DFT results

formula; symmetry; case; experimental value; theory; remark; result
tetragonal ordered Mg0.5Zn0.5Au3; P4/mmm, tetragonal; -; -; LDA (VWN); -; DOS within ~0.2 eV of EF 0.328 states/eV per atom
tetragonal Ga4NP3; P-4m2, tetragonal; shear strain of +6.75% between the [100] and [001] directions; -; r2SCAN; -; lowest optical phonon frequency at Γ (imaginary shown as negative) 89.24 cm-1
Zr2SiGeO8; Pmmm; -; -; RPBE; -; computed band gap Eg 1.50 eV
Y6ScAlN8; C2/m; +1% biaxial strain in the (001) plane; -; PBE; -; computed smallest valence-to-conduction band gap at the same k-point 0.584 eV
V3Mn; Cmmm; +2.4% uniaxial strain along [001], other dimensions held; -; PBE+rVV10L; -; "DOS within ~0.2 eV of EF 1.022 states/eV per atom; strain energy 6.820 meV atom⁻¹; uniaxial stress (tension positive) 7.184 GPa"
tetragonal ordered SrHf0.5Ti0.5O3; P4/mmm, tetragonal; -; -; TASK; doubtful; directionally averaged hole effective mass (harmonic mean) 1.354 m0
Na2MoO4; Fd-3m; -0.5% uniaxial strain along [001]; unstrained Na2MoO4 (Fd-3m): static permittivity 4.1 (ceramic, microwave, 13.394 GHz); r2SCAN; -; static k value 5.9
monoclinic MnFe3Ni4; P2/m, monoclinic; -0.75% (001) biaxial strain; -; AM05; -; computed band gap Eg 0.00 eV